First-principles data

cadmium bromide (CdBr2), ultrathin sheet, at the lattice parameters of HgBr2 | TPSS | ionisation energy 7.37 eV